DFT results

YCrS3 (space group Pnma); DFT (r2SCAN); electron density-of-states effective mass: 0.86 m0; hole DOS mass: 3.48 m0; minimum energy separation to the next conduction band for states near the CBM: 0.00 eV; minimum directional electron effective mass: 0.66 m0; electron effective mass in the heaviest direction: 4.68 m0; energy separation between the CBM and the opposite-spin conduction band edge: 0.87 eV
Sb4TeS5 (space group Pmn21); r²SCAN+D4, without spin-orbit coupling, at 300 K; electron density-of-states effective mass: 2.04 m0; hole DOS mass: 1.09 m0
rhombohedral Ca2Mg6SnP6 (space group R-3, no. 148); r²SCAN, without spin-orbit coupling, at 300 K; electron density-of-states effective mass: 1.56 m0; hole DOS mass: 3.47 m0
rhombohedral TlBiZr2Se6 (space group R-3, no. 148); r²SCAN, without spin-orbit coupling, at 300 K; electron density-of-states effective mass: 6.70 m0; hole DOS mass: 5.32 m0
orthorhombic NH4LiSeO4 (space group Pna21, no. 33); DFT (r2SCAN); electron density-of-states effective mass: 0.64 m0; hole DOS mass: 8.54 m0; minimum energy separation to the next conduction band for states near the CBM: 0.77 eV; minimum directional electron effective mass: 0.65 m0; electron effective mass in the heaviest direction: 0.66 m0; energy separation between the CBM and the opposite-spin conduction band edge: 0.00 eV
rhombohedral ScRhO3 (space group R3c, no. 161); r²SCAN+rVV10, without spin-orbit coupling, at 300 K; electron density-of-states effective mass: 10.10 m0; hole DOS mass: 15.39 m0
fülöppite (Pb3Sb8S15); r²SCAN+rVV10; electron density-of-states effective mass: 1.36 m0; hole DOS mass: 1.45 m0; minimum energy separation to the next conduction band for states near the CBM: 0.01 eV; minimum directional electron effective mass: 0.48 m0; electron effective mass in the heaviest direction: 1.16 m0; energy separation between the CBM and the opposite-spin conduction band edge: 0.00 eV
CdS (space group P4/nmm); r²SCAN+rVV10; electron density-of-states effective mass: 0.41 m0; hole DOS mass: 1.46 m0; minimum energy separation to the next conduction band for states near the CBM: 0.13 eV; minimum directional electron effective mass: 0.25 m0; electron effective mass in the heaviest direction: 1.11 m0; energy separation between the CBM and the opposite-spin conduction band edge: 0.00 eV; vs measured: CdS (wurtzite, P63mc): electron mass = 0.21 m_e (300 K)
orthorhombic BiSbSe3 (space group Pnma, no. 62); r²SCAN+rVV10, without spin-orbit coupling, at 300 K; electron density-of-states effective mass: 0.44 m0; hole DOS mass: 3.01 m0
orthorhombic NH4GeBO4 (space group Pna21, no. 33); DFT (r2SCAN); electron density-of-states effective mass: 0.50 m0; hole DOS mass: 9.18 m0; minimum energy separation to the next conduction band for states near the CBM: 1.32 eV; minimum directional electron effective mass: 0.48 m0; electron effective mass in the heaviest direction: 0.53 m0; energy separation between the CBM and the opposite-spin conduction band edge: 0.00 eV
tetragonal Pb12Bi2Se15 (space group I4/m, no. 87); r²SCAN+rVV10, without spin-orbit coupling, at 300 K; electron density-of-states effective mass: 0.86 m0; hole DOS mass: 0.74 m0
Sb2SeS2 (space group Pnma); r²SCAN+rVV10, without spin-orbit coupling, at 300 K; electron density-of-states effective mass: 1.65 m0; hole DOS mass: 1.09 m0
monoclinic HfS3 (hafnium trisulfide) (space group P21/m, no. 11); r²SCAN+rVV10; electron density-of-states effective mass: 1.36 m0; hole DOS mass: 2.13 m0; minimum energy separation to the next conduction band for states near the CBM: 0.64 eV; minimum directional electron effective mass: 0.28 m0; electron effective mass in the heaviest direction: 14.2 m0; energy separation between the CBM and the opposite-spin conduction band edge: 0.00 eV
Pb2OF2 (space group P42/nmc); a calculation of effective masses (r²SCAN on HSE06's structure, without spin-orbit coupling); electron density-of-states effective mass: 0.58 m0; hole DOS mass: 9.93 m0; ⟨m_h*⟩: 5.90 m0; minimum energy separation to the next conduction band for states near the CBM: 0.60 eV; minimum directional electron effective mass: 0.54 m0; electron effective mass in the heaviest direction: 0.72 m0
tetragonal Lu2Sn2O7 (lutetium stannate) (space group P41212, no. 92); a calculation of effective masses (r²SCAN on HSE06's structure, without spin-orbit coupling); electron density-of-states effective mass: 0.40 m0; hole DOS mass: 10.57 m0; ⟨m_h*⟩: 11.02 m0; minimum energy separation to the next conduction band for states near the CBM: 1.25 eV; minimum directional electron effective mass: 0.36 m0; electron effective mass in the heaviest direction: 0.43 m0
tetragonal Ag2MgGeS4 (space group I-42m, no. 121); DFT (r2SCAN); electron density-of-states effective mass: 0.24 m0; hole DOS mass: 2.32 m0; minimum energy separation to the next conduction band for states near the CBM: 1.83 eV; minimum directional electron effective mass: 0.23 m0; electron effective mass in the heaviest direction: 0.28 m0; energy separation between the CBM and the opposite-spin conduction band edge: 0.00 eV